Task: estimate the r²SCAN ΔSCF on r²SCAN+rVV10 geometries result for a Se atom (bonded to 2 H, and to Ru of the surface) of intact adsorbed H2Se on bare (0001)-oriented ruthenium surface (0.99 nm⁻² coverage) (remark: not checked against measurements; at best metastable, as a reacted form is lower).
Answer: Se 3d5/2 binding energy shift relative to Se bonded to 2 H in gas-phase H2Se, with the work function of the adsorbate-free surface added -1.32 eV, selenium 3d5/2 chemical shift (initial-state part, relative to selenium bonded to 2 H in H2Se vapour, after adding the work function of the surface without adsorbates) 2.10 eV and relaxation contribution to the Se 3d5/2 chemical shift relative to Se bonded to 2 H in the free H2Se molecule, after addition of the adsorbate-free substrate's work function -3.42 eV

Q: What does PBEsol ΔSCF on r²SCAN+rVV10 geometries give for a Se atom (bonded to 2 H, and to Ir of the surface) of intact adsorbed H2Se on (111) surface of iridium with 25% of its fcc hollows occupied by oxygen in a 2×2 superstructure (0.98 nm⁻² coverage) (remark: not checked against measurements)?
A: The Se 3d5/2 binding energy shift relative to Se bonded to 2 H in gas-phase H2Se, with the work function of the adsorbate-free surface added is -0.71 eV.

Q: What does r²SCAN ΔSCF on r²SCAN+rVV10 geometries give for a Se atom (bonded to 2 H, and to Rh of the surface) of intact adsorbed H2Se on bare (111)-oriented rhodium surface (1.01 nm⁻² coverage) (remark: not checked against measurements; at best metastable, as a reacted form is lower)?
A: The Se 3d5/2 binding energy shift relative to Se bonded to 2 H in gas-phase H2Se, with the work function of the adsorbate-free surface added is -1.20 eV, the selenium 3d5/2 chemical shift (initial-state part, relative to selenium bonded to 2 H in H2Se vapour, after adding the work function of the surface without adsorbates) is 2.21 eV and the relaxation contribution to the Se 3d5/2 chemical shift relative to Se bonded to 2 H in the free H2Se molecule, after addition of the adsorbate-free substrate's work function is -3.41 eV.